HSE06 ΔSCF on r2SCAN geometries run on amorphous In-Ga-Zn-O (In:Ga:Zn = 10:1:1), O atom (neighbours Ga at 1.86 Å (which has 4 O), In at 2.05 Å (5 O), In at 2.28 Å (6 O), In at 2.57 Å (6 O); 2.08 Å from the defect) at an O vacancy (charge +2; the missing O was bonded to 2 In and 1 Ga; nearest metals In at 2.0 Å, In at 2.2 Å, Ga at 2.3 Å, In at 3.6 Å and Zn at 3.8 Å) (remark: not checked against measurements; a learned potential made the glass; includes a lasting rearrangement of the glass; without the cell's charged background, about 0.2 eV higher per unit of positive charge) finished: ΔE_B(O 1s) with respect to the pristine-film O average = 0.62 eV
LAK ΔSCF on r2SCAN geometries run on amorphous InGaZnO4 generated with a cooling rate of 3 K/ps, O atom (neighbours Ga at 1.81 Å (which has 4 O), Ga at 1.89 Å (6 O), In at 2.22 Å (6 O); 2.7 Å from the defect) at interstitial H (charge -1; as H on metal; nearest metals Zn at 1.6 Å, Ga at 2.0 Å, Zn at 2.2 Å, Zn at 2.8 Å and Ga at 2.9 Å) (remark: not checked against measurements; a learned potential made the glass; usually not the lowest form at this charge; without the cell's charged background, about 0.2 eV higher per unit of positive charge) finished: ΔE_B(O 1s) with respect to the pristine-film O average = -0.22 eV